## midpoint of the γ-line for 1/6[11-2] slip on (111) in a disordered fcc Au0.75Pt0.25 solid solution, without solute segregation
PBEsol on r²SCAN geometries results
remark: not checked against measurements
generalised stacking fault energy: 138 mJ/m²